DFT results

With RPBE ΔSCF on r2SCAN+rVV10 geometries, we obtain for a surface Ti atom (bonded to H and 5 N; 0.1 Å below the adsorbate-free surface's top heavy atom; one of 3 alike) beside the adsorbed product of the step SiH3* → SiH2* + H* (earlier: SiH3(NiPr2) dissociates at its bond to NiPr2) on clean (100) surface of TiN (at a coverage of 0.86/nm²) (remark: its lab check passed, but had no case like this; the product may have lower forms) a core-level Ti 2p3/2 binding-energy shift (relative to the substrate's own line) of 0.05 eV.

Calculations on an O atom (bonded to 1 Ga and 3 Zn; 3.85 Å from the defect) at interstitial H (charge +1; as a hydroxyl; nearest metals Zn at 2.5 Å, Zn at 2.5 Å, Zn at 2.6 Å, Zn at 2.8 Å and Zn at 2.9 Å) in amorphous ternary oxide containing gallium and zinc in a mole ratio of 1 to 5 with LAK on r2SCAN geometries (remark: such values missed their lab check; a learned potential made the glass; includes a lasting rearrangement of the glass; the sign means little, as η is near 1) yield a quadrupole coupling C_Q of ¹⁷O of 2.94 MHz.

Calculations on S_{C}-V_{Si} in 4H-SiC (4H polytype, charge -1, spin 1/2, on the hexagonal site of C and the quasi-cubic site of Si, about C1 symmetry, nucleus: S with 3 Si at 2.16 to 2.18 Å, part of the defect, 3.02 Å from the atom with the most spin) with PBEsol on HSE06 geometries yield a quadrupole coupling eQVzz/h of ³³S of 11.8 MHz and a net spin on the atom (in its Voronoi cell) of 0.020 electrons.

With rev-vdW-DF2, we obtain for CHCHCCCH/CoSi2(110) with mixed Co/Si termination (remark: this method missed its lab check; the surface itself rearranges) a formation energy (against CH4(g) and H2(g)) of 6.06 eV.